Simulation summary

[DFT (r2SCAN)] aluminum (Al), vacancy-assisted diffusion of substitutional Ta on Al sites: Em (3D) = 2.27 eV, maximum saddle-point energy of jumps in which the solute moves = 2.27 eV, diffusivity activation energy EA = 2.92 eV, energy required to form a vacancy = 0.79 eV, solute–vacancy binding energy Eb (Eb > 0 for attraction) = 0.14 eV
[DFT (r2SCAN)] TiFe2Pt (001) surface in P4/mmm, TiPt-terminated, with 2 Fe beneath and, on the other side, terminated by 2 Fe, with TiPt beneath: surface energy averaged over both terminations = 2.37 J/m^2, half the trace of the mean surface stress tensor (tensile positive) = 3.1 N/m
[r²SCAN+rVV10] Cu2MgSiTe3S (001) surface in Cm, terminated by half a layer of Cu, with 2 Te beneath, from the bulk band edges: IP = 4.72 eV
[DFT (r2SCAN)] rhodium silicide (RhSi) in P2_1/c, (010)-oriented surface, RhSi-terminated, with RhSi beneath: electron work function = 4.52 eV
[r²SCAN+rVV10 with HSE06 band edges] ordered Mg0.5Zn0.5Se in I-42d: Fermi-level limit for hole doping measured upward from the top of the valence band = -0.06 eV, n-type doping limit (E_CBM − EF) = -0.01 eV
[hybrid DFT (HSE06)] wurtzite GaN in P63mc, S on N's site next to Sc on Ga's site (remark: shallow levels aren't counted): lowest-energy charge state throughout the bandgap = 1 e
[r²SCAN+U] BaNd2Mn2O7 in I4/mmm, neutral Ba-site vacancy (VBa), Ba-rich growth conditions: ΔEf = 5.72 eV
[DFT (r2SCAN)] La3Fe2O10 in C2/m: enthalpy of formation = -2.47 eV per atom
[DFT (r2SCAN)] AlPO4·2H2O in P21/c, (10-1) surface, ending in H (out of OH) over O (out of AlPO3H), H, O (out of OH), H (out of OH), O, AlPO2H (out of AlPO3H), OH, O (out of OH) and AlPO3H: calculated energy gap at the surface = 5.82 eV
[DFT (r2SCAN)] CaRh2Si2 in I4/mmm, neutral Ca-site vacancy (VCa), Ca-rich growth conditions: ΔEf without atomic relaxation = 3.61 eV, total magnetic moment change ΔM = 0.0 μ_B
[r²SCAN with HSE06 band edges] Ba2LaBiO6 in C2/m, Sn on Bi's site: (-1/0) level relative to the valence band maximum = 1.12 eV, (-1/0) level's depth below the conduction band minimum = 2.38 eV
[DFT (r2SCAN)] Sr2ZnAl3 (001) surface in Cm, Sr-terminated, with Al beneath: electron work function = 2.65 eV